- molybdenum dinitride (MoN₂) (#187), at 4 GPa: DD-RSH-CAM calculated electronic band gap 1.21 eV